β-O2Sb (100) (C2/c), 8.7-Å-thick slab | DFT-PBEsol | mean nearest-neighbor separation 1.986 Å | slab thickness d between the centres of the outermost atoms 8.097 Å | shortest interatomic contact 1.976 Å
hexagonal CaGa2 (11-20) (P63/mmc), 4.5-Å-thick slab | DFT-PBE | mean nearest-neighbor separation 2.738 Å | slab thickness d between the centres of the outermost atoms 2.554 Å | shortest interatomic contact 2.582 Å
orthorhombic N5Ti4Zr (001) (Immm), 22.7-Å-thick slab | DFT-PBEsol | mean nearest-neighbor separation 2.078 Å | slab thickness d between the centres of the outermost atoms 21.16 Å | shortest interatomic contact 1.967 Å
rhombohedral CdSeTeZn (11-20) (R3m), 6.4-Å-thick slab | DFT-r2SCAN | mean nearest-neighbor separation 2.509 Å | slab thickness d between the centres of the outermost atoms 4.672 Å | shortest interatomic contact 2.378 Å
orthorhombic AuCoSi2 (100) (Pmn21), 7.0-Å-thick slab | DFT-PBEsol | mean nearest-neighbor separation 2.270 Å | slab thickness d between the centres of the outermost atoms 5.793 Å | shortest interatomic contact 2.185 Å
rhombohedral AuIn4Pt (11-20) (R-3m), 7.0-Å-thick slab | DFT-PBE | mean nearest-neighbor separation 2.790 Å | slab thickness d between the centres of the outermost atoms 5.065 Å | shortest interatomic contact 2.729 Å
RuNiAl2 (P4/mmm), (110) surface, 6.3 Å film | DFT-PBEsol | mean nearest-neighbor separation 2.494 Å | slab thickness d between the centres of the outermost atoms 4.246 Å | shortest interatomic contact 2.419 Å
monoclinic Cl4GaLi (C2/m), isolated sheet, 2 ML | PBE+D3(BJ) | mean nearest-neighbor separation 2.382 Å | vertical height h between the lowest and highest atoms 8.644 Å | average interlayer spacing 5.845 Å
hexagonal Co3Ge2 (11-20) (P-6m2), 5.9-Å-thick slab | DFT-PBE | mean nearest-neighbor separation 2.382 Å | slab thickness d between the centres of the outermost atoms 4.352 Å | shortest interatomic contact 2.298 Å
rhombohedral Ag2BrCl (11-20) (R-3m), 4.1-Å-thick slab | DFT-PBE | mean nearest-neighbor separation 2.406 Å | slab thickness d between the centres of the outermost atoms 3.730 Å | shortest interatomic contact 2.376 Å
tetragonal BaBiSr (100) (I4/mmm), 5.1-Å-thick slab | DFT-PBEsol | mean nearest-neighbor separation 3.367 Å | slab thickness d between the centres of the outermost atoms 4.758 Å | shortest interatomic contact 3.287 Å
TiS2 (P-3m1), sheet, 4 layers | PBE+D3(BJ) | mean nearest-neighbor separation 2.410 Å | vertical height h between the lowest and highest atoms 19.57 Å | average interlayer spacing 5.567 Å
TaNbN2 (P-6m2), (11-20) surface, 8.9 Å film | DFT-PBEsol | mean nearest-neighbor separation 2.103 Å | slab thickness d between the centres of the outermost atoms 7.344 Å | shortest interatomic contact 2.004 Å
B27 SiTi (001), 9.9-Å-thick slab | DFT-PBEsol | mean nearest-neighbor separation 2.449 Å | slab thickness d between the centres of the outermost atoms 9.121 Å | shortest interatomic contact 2.368 Å
rhombohedral GeN2Zn (11-20) (R3m), 6.4-Å-thick slab | DFT-PBE | mean nearest-neighbor separation 1.856 Å | slab thickness d between the centres of the outermost atoms 5.375 Å | shortest interatomic contact 1.760 Å
monoclinic AgIrTe4 (010) (P21/c), 9.9-Å-thick slab | DFT-PBEsol | mean nearest-neighbor separation 2.637 Å | slab thickness d between the centres of the outermost atoms 8.413 Å | shortest interatomic contact 2.541 Å
hexagonal MoNiP2 (10-10) (P63/mmc), 11.6-Å-thick slab | DFT-PBE | mean nearest-neighbor separation 2.319 Å | slab thickness d between the centres of the outermost atoms 10.72 Å | shortest interatomic contact 2.233 Å
trigonal CrFeTe2 (11-20) (P-3m1), 4.0-Å-thick slab | DFT-PBEsol | mean nearest-neighbor separation 2.580 Å | slab thickness d between the centres of the outermost atoms 2.800 Å | shortest interatomic contact 2.563 Å
tetragonal MoTaW (110) (I4mm), 6.7-Å-thick slab | DFT-PBEsol | mean nearest-neighbor separation 2.680 Å | slab thickness d between the centres of the outermost atoms 4.522 Å | shortest interatomic contact 2.629 Å
S3Sc4Se2Te, isolated sheet | DFT-PBEsol | mean nearest-neighbor separation 2.588 Å | vertical height h between the lowest and highest atoms 6.373 Å | lattice constant a 3.766 Å | lattice parameter b 6.504 Å | mean nearest-neighbour (NN) distance of tellurium for a coordination number of 3 2.795 Å | mean nearest-neighbour (NN) distance of sulfur for a coordination number of 3 2.623 Å
graphite (C) (P63/mmc), sheet, 2 layers | rev-vdW-DF2 | mean nearest-neighbor separation 1.423 Å | vertical height h between the lowest and highest atoms 3.345 Å | average interlayer spacing 3.344 Å
SrFe2As2 (I4/mmm), (101) surface, 3.7 Å film | DFT-PBEsol | mean nearest-neighbor separation 2.435 Å | slab thickness d between the centres of the outermost atoms 3.401 Å | shortest interatomic contact 2.251 Å
orthorhombic HfN2TiZr2 (010) (Amm2), 7.7-Å-thick slab | DFT-PBE | mean nearest-neighbor separation 2.168 Å | slab thickness d between the centres of the outermost atoms 6.625 Å | shortest interatomic contact 2.118 Å
Fe3Si (Fm-3m), (110) surface, 3.9 Å film | DFT-PBEsol | mean nearest-neighbor separation 2.383 Å | slab thickness d between the centres of the outermost atoms 2.201 Å | shortest interatomic contact 2.381 Å
orthorhombic AlAsGa2Sb2 (100) (Imm2), 4.3-Å-thick slab | DFT-PBE | mean nearest-neighbor separation 2.548 Å | slab thickness d between the centres of the outermost atoms 3.730 Å | shortest interatomic contact 2.418 Å
monoclinic Bi3SbSeTe5 (010) (Cm), 8.6-Å-thick slab | DFT-PBEsol | mean nearest-neighbor separation 2.814 Å | slab thickness d between the centres of the outermost atoms 8.649 Å | shortest interatomic contact 2.555 Å
tetragonal FeSe (P4/nmm), isolated sheet, 2 ML | rev-vdW-DF2 (remark: doubtful) | mean nearest-neighbor separation 2.299 Å | vertical height h between the lowest and highest atoms 8.317 Å | average interlayer spacing 5.505 Å
α-quartz-type CO2 (0001), 7.7-Å-thick slab | DFT-PBEsol | mean nearest-neighbor separation 1.334 Å | slab thickness d between the centres of the outermost atoms 7.611 Å | shortest interatomic contact 1.189 Å
Bi2Te3 (R-3m), sheet, 1 layer | PBE+D3(BJ) | mean nearest-neighbor separation 3.094 Å | vertical height h between the lowest and highest atoms 7.582 Å | lattice constant a 4.349 Å
rhombohedral AlAs5B4 (11-20) (R3m), 5.3-Å-thick slab | DFT-PBEsol | mean nearest-neighbor separation 2.085 Å | slab thickness d between the centres of the outermost atoms 4.545 Å | shortest interatomic contact 2.026 Å
B20 FeSi (001), 6.7-Å-thick slab | DFT-PBE (remark: doubtful) | mean nearest-neighbor separation 2.311 Å | slab thickness d between the centres of the outermost atoms 5.206 Å | shortest interatomic contact 2.300 Å
trigonal CGeSiSn (11-20) (P3m1), 3.7-Å-thick slab | DFT-PBEsol | mean nearest-neighbor separation 1.996 Å | slab thickness d between the centres of the outermost atoms 2.922 Å | shortest interatomic contact 1.776 Å